{"formula": "BaBiO(BO3)", "sg": "C2/m", "case": "at 300 K", "xc": "DFT (r2SCAN)", "median heat-carrier MFP [nm]": 14, "median velocity of the phonons responsible for heat conduction [km/s]": 1.9, "τ_median of heat-conducting phonons [ps]": 6.2}